crystal; space group; case; method; remark; result
activated complex through which CH3OH oxidatively adds to Ru(C6H6) in the gas phase to yield RuH(C6H6)(CH3O); -; singlet path; ωB97X-D3(BJ); -; "imaginary frequency magnitude 1177 cm-1; Ru–C distance for the extra bond between the two reactants 2.30 angstrom; MBO(Ru–C) for the additional bond between reactants 1 and 2 0.27; Ru–H distance for the extra bond between the two reactants 1.86 angstrom; MBO(Ru–H) for the additional bond between reactants 1 and 2 0.26; Hirshfeld charge of the first reactant fragment 0.09 e"
bare Cu(111); -; "Cl atom (in Cl2OP; bonded to P) of reacted POCl3 (split into Cl2OP (on Cu) and Cl (on Cu)), coverage 1.14 per nm²"; r²SCAN ΔSCF on r²SCAN+rVV10 geometries; "its lab check passed, but had no case like this; other products may be lower"; binding energy of the Cl 2p3/2 photoemission line (zero at the Fermi level, calibrated using one measured line) 199.04 eV
bare Mo(110); -; "C atom (bonded to 3 H and N; one of 2 alike) of intact adsorbed HNMe2, coverage 0.89 per nm²"; r²SCAN+rVV10; -; "min. C-H bond distance 1.09 angstrom; longest C–H bond length 1.10 angstrom; internuclear distance of the carbon-nitrogen bond 1.48 angstrom; z coordinate relative to the highest non-hydrogen atom of the slab without adsorbate 3.2 angstrom"
gallium antimonide; F-43m; extrinsic SF on (111); HSE06 on r²SCAN geometries; not checked against measurements; planar fault energy 41.3 mJ/m²
zinc-blende boron arsenide; -; Al interstitial; r²SCAN with HSE06 band edges; a lower state may be missing; "highest stable charge state 3 e; lowest value of q among the stable charge states 0.00 e"
isolated system of one neutral platinum atom and one neutral lead atom; -; lowest electronic state found; scalar-relativistic r²SCAN; -; "highest occupied one-electron energy level at an internuclear separation of 0.45 Å -3.78 eV; highest occupied one-electron energy level at an internuclear separation of 0.5 Å -4.50 eV; highest occupied one-electron energy level at an internuclear separation of 0.6 Å -2.05 eV; highest occupied one-electron energy level at an internuclear separation of 0.7 Å -3.06 eV; highest occupied one-electron energy level at an internuclear separation of 0.8 Å -3.74 eV; highest occupied one-electron energy level at an internuclear separation of 0.9 Å -4.89 eV"
a-In–Ga–Zn–O with cation ratio In:Ga:Zn = 2:1:1; -; "In atom (neighbours O at 2.06, 2.08, 2.11 and 2.32 Å; H at 1.85 Å; nearest metal Ga at 3.14 Å; 1.84 Å from the defect) at an O vacancy holding one H (charge -1; as H on metal; the missing O was bonded to 4 In; nearest metals In at 1.9 Å, In at 2.4 Å, In at 2.7 Å, In at 2.9 Å and In at 3.5 Å)"; DFT-r2SCAN; "such values missed their lab check, which had only other elements; a learned potential made the glass; it may ionize in a larger cell; metals trap two of the electrons, and in HSE06 such forms are almost never as stable as charge +1"; "¹¹⁵In quadrupolar coupling constant C_Q -155 MHz; electric-field-gradient (EFG) asymmetry η 0.55"
Ti/IrAl(110), CsCl-type substrate, one adsorbed Ti atom per cell; -; 101 Å² surface cell; DFT-r2SCAN; "not checked against measurements; a wider cell would probably scatter more"; "fraction of reflected electrons with conserved in-plane wavevector 0.90; electron interband reflection coefficient 0.06"
amorphous In-Ga-Zn oxide (In:Ga:Zn = 4:1:1); -; Zn atom (bonded to 4 O at 1.87 to 2.19 Å), defect-free, quenched sample 1; DFT-r2SCAN; "such values missed their lab check; a learned potential made the glass"; "C_Q(⁶⁷Zn) 29.1 MHz; electric-field-gradient (EFG) asymmetry η 0.81"
formation of F* and H* from HF* on the Ru/Si-terminated (110) slab of RuSi in its CsCl-type phase; -; -; harmonic transition-state theory on r²SCAN+rVV10//rev-vdW-DF2; the same calculation in rev-vdW-DF2 missed its lab check on barriers; "lg(k_fwd/s⁻¹) at 200 °C 5.4; lg(k_fwd/s⁻¹) at 300 °C 6.3; lg(k_fwd/s⁻¹) at 400 °C 7.0; log10 of the backward rate constant in site⁻¹ s⁻¹ at 300 °C and unit coverages -0.5; log10 of the reaction probability per incident gas molecule at 300 °C -5.4"
atomic hydrogen incorporated interstitially just below the Si-terminated (111) facet of C54 TiSi2; -; axes a < b < c, the most weakly bound atom of an adsorbed layer of 10.3 H atoms/nm² (7 per cell), with the others left on the surface, most stable site up to 2.15 Å deep; rev-vdW-DF2; "the clean surface is partly reconstructed; the layer reconstructs the surface, and other reconstructions may be lower"; "ν_min(H) (lowest of 3 modes, fixed host) 593 cm-1; H local vibrational mode (LVM) frequency, middle of three, host frozen 956 cm-1; H vibrational frequency (highest of three modes, frozen lattice) 1615 cm-1"
solid Pt(C9H5F5NO)2 (C9H5F5NO has SMILES [O-]C(=Cc1ccccn1)C(F)(F)C(F)(F)F); -; molecular crystal, space group P21/c, 2 formula units per primitive cell, hypothetical packing copied from the Pd analogue; PBE0-D4//rev-vdW-DF2; the same calculation in rev-vdW-DF2 missed its lab check on differences between like compounds; "electronic energy change on sublimation (no vibrational terms) 149.2 kJ/mol; ΔH_sub(298 K) estimated as ΔE_static − 2RT 144.2 kJ/mol; D4 contribution to ΔE_sub (static) 169.5 kJ/mol"
monoclinic (P21/c) ZrO2 with Be on 6.25% of the cation sites and compensating vacancies on 3.12% of the O sites; -; stress-free, one quasi-random Zr30Be2O62 cell; DFT-HSE06; not checked against measurements; "shortest pseudocubic lattice parameter 5.158 angstrom; middle pseudocubic lattice parameter 5.165 angstrom; pseudocubic long-axis length 5.337 angstrom"
an O vacancy with added 2 H near the interface of amorphous Al2O3 on bixbyite In2O3(001); -; 0.0 Å into the bixbyite In2O3 from interface 1; DFT-r2SCAN; "one site in one model; not checked against measurements"; "energy released on binding 2 free H atoms at constant charge +2 6.07 eV; energy released on binding 2 free H atoms at constant charge 0 4.53 eV; binding energy (positive if bound) relative to 2 free H atoms (Fermi level at mid-gap of bixbyite In2O3) 6.07 eV; binding energy (positive if bound) relative to 2 free H atoms (Fermi level at the CBM of bixbyite In2O3) 5.70 eV"
a-In–Ga–Zn–O with cation ratio In:Ga:Zn = 1:1:2; -; "O atom (bonded to 1 In, 1 Ga and 1 Zn; 3.86 Å from the defect) at interstitial H (charge +1; as a hydroxyl; nearest metals Ga at 2.4 Å, Zn at 2.5 Å, Ga at 3.2 Å, In at 3.3 Å and In at 3.6 Å)"; LAK on r²SCAN geometries; "such values missed their lab check; a learned potential made the glass"; C_Q(¹⁷O) 4.67 MHz
SiH2(NHtBu)2 adsorbed on Si(111), with one CH3 on each top Si atom; -; coverage 0.65 per nm², intact; HSE06-D3//r²SCAN+rVV10; not checked against measurements; adsorption energy, negative when adsorption is favourable -0.53 eV
W; Im-3m; Pd on W's site at the coherent twin boundary on (112); RPBE on r²SCAN geometries; not checked against measurements; "segregation energy at the site closest to the fault plane (negative = bound) -0.423 eV; E_seg at the most stable site near the fault, negative for binding -0.678 eV"
nickel disilicide; Fm-3m; randomly distributed C interstitials, 5.8 per 100 lattice sites; r²SCAN on PBEsol geometries; "many defects may have changed form on relaxing; not fully relaxed"; "rough proportion of the projected density of states (PDOS) at the Fermi energy due to nickel 65 %; rough proportion of the projected density of states (PDOS) at the Fermi energy due to silicon 32 %; rough proportion of the projected density of states (PDOS) at the Fermi energy due to carbon 3 %"
loss of one H atom from adsorbed CH3CH(CH2)NC(CH3)O to the Co(0001) surface, leaving CH3CH(CH)NC(CH3)O* and H*; -; -; harmonic transition-state theory on rev-vdW-DF2; this method missed its lab check on barriers; "lg(k_fwd/s⁻¹) at 200 °C 9.3; lg(k_fwd/s⁻¹) at 300 °C 10.0; lg(k_fwd/s⁻¹) at 400 °C 10.5; log10 of the backward rate constant in site⁻¹ s⁻¹ at 300 °C and unit coverages 7.6"
W(CO)(NO)⁻ + CO channel of dissociative attachment to W(CO)2(NO) in the gas phase; -; -; PBE0-D3(BJ)//ωB97X-D3(BJ); not checked against measurements; thermodynamic threshold energy at 0 K 0.44 eV
a-In–Ga–Zn–O with cation ratio In:Ga:Zn = 4:2:3; -; "O atom (bonded to 1 In, 1 Ga and 2 Zn; to 1 In, 1 Ga and 1 Zn without the defect; 1.45 Å from the defect) at interstitial H (charge -1; as a hydroxyl; nearest metals Ga at 2.2 Å, Zn at 2.2 Å, Ga at 2.5 Å, Zn at 2.6 Å and In at 3.1 Å)"; HSE06 on r²SCAN geometries; "such values missed their lab check; a learned potential made the glass; metals trap two of the electrons, and in HSE06 such forms are almost never as stable as charge +1; includes a lasting rearrangement of the glass"; C_Q(¹⁷O) -2.80 MHz
cleavage of the Ge–O bond by HCl in water for the Ge(OH)3-OSiH3 cluster model of oxidized SiGe; -; 3 further explicit waters, etchant at 1 mol/L, its parts already together, associative path; PBE0-D3(BJ)/SMD//B3LYP-D4; "this method missed its lab check; the change with temperature is unreliable"; log10(k_Eyring/s⁻¹) per bond at 80 °C with 1 mol/L pre-associated etchant 6.1
isolated system of one neutral magnesium atom and one neutral ruthenium atom; -; lowest electronic state found, spin-unrestricted; scalar-relativistic r²SCAN; -; "⟨S²⟩ at 1.8 Å 2.06; ⟨S²⟩ at 2 Å 2.06; ⟨S²⟩ at 2.2 Å 2.06; ⟨S²⟩ at 2.4 Å 6.08"
an isolated pair of neutral F and Ar atoms; -; lowest electronic state found, relative to the separate atoms; scalar-relativistic r²SCAN; not checked against measurements; "interatomic potential at 0.35 Å 1062.4 eV; interatomic potential at 0.4 Å 776.2 eV; interatomic potential at 0.45 Å 587.7 eV; interatomic potential at 0.5 Å 450.0 eV; interatomic potential at 0.6 Å 254.6 eV; interatomic potential at 0.7 Å 143.0 eV"
clean Ru(0001); -; "N atom (in C2H6N; bonded to 2 C, and to 2 Ru of the surface) of the adsorbed product of the step SiMe3* → SiMe2* + Me* (earlier: SiMe3(NMe2) dissociates at its bond to NMe2), coverage 0.99 per nm²"; PBEsol ΔSCF on r²SCAN+rVV10 geometries; "not checked against measurements; the product may have lower forms"; N 1s core-level shift vs. N bound to 2 C and Si in gas-phase DMATMS after adding the work function of the adsorbate-free surface -0.02 eV
MgCl2(10-14) surface; -; reaction Mg(Me2amd)* + Cl* → Mg vacancy + MgCl(Me2amd)(g) (Me2amd = N,N'-dimethylacetamidinate) at a top Mg atom (originally bonded to 5 Cl), 1.56 nm² cell; RPBE//r²SCAN+rVV10; not checked against measurements; E_des of the etch product 1.30 eV
CH3CH2CH2CH2(a) → CH3CH2CH2CH(a) + H(a) on Al3Sc(111)-Al/Sc; -; -; r²SCAN+rVV10//rev-vdW-DF2; not checked against measurements; energy of reaction with all species adsorbed separately -0.37 eV
tetragonal (P42/nmc) ZrO2 with Ge on 12.5% of the cation sites, the dopants occupying adjacent cation planes in turn, normal to the b axis of the polar phase; -; stress-free, Zr28Ge4O64 cell; DFT-r2SCAN; the same calculation in r2SCAN+rVV10 missed its lab check; "average low-frequency dielectric constant at constant strain 32.3; minimum principal value of the static relative permittivity tensor at fixed strain 20.8; intermediate principal static κ at fixed strain 37.5; highest principal static relative permittivity at constant strain 38.5"
polar orthorhombic (Pca21) Hf0.5Zr0.5O2 with In on 12.5% of the cation sites and Ta on 12.5% of the cation sites; -; stress-free, one quasi-random Hf12Zr12In4Ta4O64 cell; DFT-PBEsol; not checked against measurements; orientationally averaged ε_∞ 5.41
Σ99 (557)[1-10] symmetric tilt grain boundary in diamond-cubic Ge; -; -; DFT-HSE06; "not checked against measurements; a lower structure may exist; may not be converged; may depend on the cell's size"; work of separation 1.98 J m⁻²
BaPtSn3; I4mm; r2SCAN structure; DFT-PBEsol; -; "product of bulk resistivity and electron mean free path for current along a, with constant mean free path 19.2 ×10⁻¹⁶ Ω m²; ρ₀λ product along c (constant mean free path approximation) 26.2 ×10⁻¹⁶ Ω m²; resistivity scaling figure of merit ρλ (constant-λ approximation, from orientation-averaged σ) 21.1 ×10⁻¹⁶ Ω m²"
a-SiO2; -; reaction Si-O + CH3OH → Si-OCH3 + H-O of one molecule with one Si-O bond, at one 1.64 Å bond picked for a low transition state, with the attacked Si bonded to 4 O, and the leaving O to 2 Si at an angle of 128° to the bond; transition-state theory on r²SCAN+rVV10; "not checked against measurements; a learned potential made the glass; no tunnelling or back reaction"; decadic logarithm of the kinetic prefactor in s⁻¹ with the zero-point vibrational term at 900 °C 13.2